Computed values

r2SCAN+rVV10 on r2SCAN geometries run on an extra Ca atom in phosphosilicate glass with one P to eight Si, charge +1, Fermi level at mid-gap, mean over cells' lowest sites (remark: not checked against measurements; the glass is a bond-switching model; charge or spin leaves the guest in some cells) finished: insertion energy relative to bulk Ca = -1.81 eV, solution energy relative to a free calcium atom = -4.04 eV
DFT-r2SCAN run on IrO2 (P42/mnm), oxygen-site rhodium (remark: not checked against measurements) finished: defect formation energy of dissolved Rh, chemical potentials set by bulk Rh and O2 = 6.39 eV
DFT-r2SCAN run on an extra Pt atom in hydrogenated amorphous silicon nitride (SiN:H) with 20% H, charge -1, Fermi level at mid-gap, mean over cells' lowest sites (remark: not checked against measurements; the glass is a bond-switching model; the glass settled further in some cells; charge or spin leaves the guest in some cells) finished: insertion energy relative to bulk Pt = 1.12 eV, solution energy relative to a free platinum atom = -4.55 eV
rev-vdW-DF2 on r2SCAN+rVV10 geometries run on amorphous ZrSiO4, one H2O molecule, at one cell's lowest site, centred 2.42 Å from the nearest atom of the undisturbed glass, closest contact H to O 1.60 Å (remark: not checked against measurements; a learned potential made the glass; bonds of the glass change; for the intact gas, which may also react with the glass) finished: solution energy E_sol (gas-phase reference, negative = bound) = -1.06 eV
rev-vdW-DF2 on r2SCAN+rVV10 geometries run on amorphous-phase GeSe2, one Kr atom, most stable site in a single supercell, center 3.33 Å from the nearest unperturbed host atom, shortest guest–host distance d(Kr–Se) = 3.52 Å (remark: not checked against measurements; a learned potential made the glass) finished: solution energy E_sol (gas-phase reference, negative = bound) = -0.15 eV
DFT-r2SCAN run on TiB2 (P6/mmm), Bi on Ti's site, rich limits set by the pure elements or spontaneous vacancies, ignoring other compounds (remark: not checked against measurements; may not be converged with the cell's size) finished: Bi impurity formation energy in the Ti-rich limit, referenced to bulk Bi = 11.11 eV, Bi impurity formation energy in the B-rich limit, referenced to bulk Bi = 7.75 eV
PBEsol on r2SCAN geometries run on interstitially incorporated Co in amorphous ZrSiO4, charge state q = +3, electron chemical potential at midgap, average over the cells' most stable sites (remark: not checked against measurements; a learned potential made the glass) finished: insertion energy relative to bulk Co = 2.73 eV, solution energy relative to a free cobalt atom = -3.09 eV
PBE0-D3(BJ) on r2SCAN+rVV10 geometries run on amorphous-phase GeS2, one NH3 molecule, most stable site in a single supercell, center 2.14 Å from the nearest unperturbed host atom, shortest guest–host distance d(N–Ge) = 1.99 Å (remark: not checked against measurements; a learned potential made the glass; bonds of the glass change) finished: solution energy E_sol (gas-phase reference, negative = bound) = -1.01 eV